Computed values

[HSE06] alpha-Al2O3 (R-3c), N on O's site next to a vacancy of O, charge 0, spin 1/2, about C1 symmetry, nucleus: Al with 5 O at 1.87 to 2.04 Å and 1 N at 1.88 Å, 5.76 Å from the atom with the most spin (remark: the isotropic part lacks core polarization): ²⁷Al principal hyperfine constant Aii (smallest in magnitude) = 24.8 MHz, intermediate-magnitude principal component of A(²⁷Al) = 24.9 MHz, aluminum-27 A-tensor principal value with the largest magnitude = 29.6 MHz
[HSE06] wurtzite aluminium nitride, N antisite on the Al site, charge +3, spin 1/2, about Cs symmetry, nucleus: Al with 4 N at 1.87 to 1.91 Å, 1.91 Å from the atom with the most spin (remark: the isotropic part lacks core polarization): ²⁷Al principal hyperfine constant Aii (smallest in magnitude) = -22.0 MHz, intermediate-magnitude principal component of A(²⁷Al) = -26.0 MHz, aluminum-27 A-tensor principal value with the largest magnitude = -26.9 MHz